DFT results

| compound | space group | system | method | remark | result |
|---|---|---|---|---|---|
| Ga2AlNP2 | I-4m2 | - | DFT-PBEsol | - | lowest optical-branch frequency at the BZ center (negative for an imaginary mode) 107.0 cm^-1 |
| Mo2CSi | P-6m2 | (11-20) surface, 7.4 Å film | DFT-HSE06 | doubtful: it includes the strain energy of another functional's geometry | surface energy per unit area 2.60 J/m² |
| Fe3Co2 | I4/mmm | - | EAM (force field) | - | Voigt–Reuss–Hill shear modulus 71.04 GPa; aggregate Young's modulus Y (VRH) 188.8 GPa; elastic stiffness coefficient c11 221.9 GPa; elastic stiffness coefficient c12 164.2 GPa; elastic stiffness coefficient c13 164.4 GPa; elastic stiffness coefficient c33 224.2 GPa |
| BiGaSe3(001) | P21/m | 20.0 Å film | DFT-HSE06 | - | surface energy per unit area 0.31 J/m² |
| MgY2S4 | Cmc21 | neutral Y vacancy defect (VY) (6-fold site), 28-atom cell | DFT-PBEsol | doubtful: the moment doesn't fit the electron count, so bands are partly filled on this k-mesh | total magnetization of the cell 0.714 μ_B; highest spin moment of any atom 0.352 μ_B |
| Ga5Al2As3Sb4 | Imm2 | neutral antisite Al on the As sublattice (AlAs) (next to 1 Al and 3 Ga), 28-atom cell, from the pure elements | r2SCAN-L | doubtful: it includes the strain energy of another functional's geometry | defect formation enthalpy ΔH_f 2.28 eV |
| La6GeSe5(010) | C2/m | 12.8 Å film | HISS | - | work function 2.33 eV |
| NiPt(001) | I41/amd | 3.8 Å film | CHGNet 0.3.0 (machine-learned potential) | - | surface energy per unit area 1.56 J/m² |